B2NP [No. 31], under +3.6% shear between [100] and [010]
functional: GGA-PBEsol
theoretical band gap Eg: 0.00 eV

HgPb3S2Se2 [No. 160]
functional: SevenNet-0 (machine-learned potential)
formation energy: -0.40 eV atom⁻¹

HfZrCo4 [F-43m]
functional: DFT-LDA
remark: without LO-TO splitting
ω_max(Γ): 339 1/cm

PbTaTi2 [No. 123]
functional: TPSS
formation energy: -0.07 eV atom⁻¹

Pt2TiZrSi2 [No. 115], biaxial ε∥ = -2.4%, (100) plane
functional: PBEsol+DMFT
theoretical band gap Eg: 0.85 eV

SnRu2MnSc2 [No. 12]
functional: HSE06 hybrid DFT
total magnetic moment per atom: 0.51 μ_B/atom

Rb2AsOF5 [No. 107], biaxial ε∥ = +0.5%, (110) plane
functional: r2SCAN meta-GGA
strain energy: 0.078 meV per atom
⟨σ∥⟩ (tension positive): 0.146 GPa

YAgZnAl2 [I4mm]
functional: HSE06 hybrid DFT
bulk modulus B: 85 GPa